Computed values

* interstitial oxygen in an amorphous HfO₂ stack between TaN(001) electrodes, at interface 1, 6.6 Å from the electrode's outer plane, in amorphous HfO₂, 8.0×10¹³ per cm²: HSE06 hybrid DFT (remark: one site in one model; the defect moves or rebonds away from this site; includes a wider rearrangement of the stack; only one void was searched; not checked against measurements) E_f at the electrode's EF (O₂ molecule reference) -3.76 eV
* amorphous HfO₂ with 6.7 OH/nm², reaction O-[C6H11]* + MoCl5 → O-MoCl4* + [C6H11]Cl at a full inhibitor layer of 3-hexyne (bound by hexyne + H* → C6H11*; 2.5 per nm²), slab cell with a surface area of 1.19 nm²: r2SCAN+rVV10 (remark: not checked against measurements; one patch of a glass that a learned potential made; the separated products may be too high) reaction energy from the separated reactants to the separated products -0.52 eV